According to DFT (r2SCAN), Mg substituting for Si at the (110) twin boundary in MnP-type NiSi (one solute atom per 0.68 nm²) (remark: not checked against measurements) has a solute binding energy at the most stable site relative to a substitutional site in bulk NiSi, negative if bound of -0.41 eV.